First-principles data

orthorhombic Ba2Au6AlSi (Immm, orthorhombic) | r²SCAN | formation enthalpy -0.59 eV per atom
hexagonal Hf3Pt3Zn2 (P6_3/mcm, hexagonal) | r²SCAN | formation enthalpy -0.92 eV per atom
TlBeGaCl4 (P21/m) | r²SCAN+rVV10 | formation enthalpy -1.33 eV per atom
Ba3Ga2Si3 (Cmcm) | r²SCAN | formation enthalpy -0.45 eV per atom